formula, system, method, remark, result
O-vacancy defect near the interface of an amorphous HfO2 film on amorphous Al2O3, "1.0 Å into the amorphous Al2O3 from interface 2, at a site bonded to 2 Al + 1 Hf", r²SCAN, one site in one model; a metastable level in HSE06; not converged with the cell's size; a lower structure may be missing; the same calculation in HSE06 missed its lab check, (+2/+1) charge transition level above the VBM of amorphous HfO2 3.37 eV
interstitial H near the interface of amorphous HfO2 on amorphous SiO2, "0.4 Å into the amorphous SiO2 from interface 2, bonded to 1 O at charge +1, bonded to 1 Si at charge -1", TASK, "one site in one model; a metastable level in HSE06; the H stays a proton, with its electrons on the stack's own atoms; the same calculation in HSE06 missed its lab check", (+1/0) charge transition level above the VBM of amorphous HfO2 4.47 eV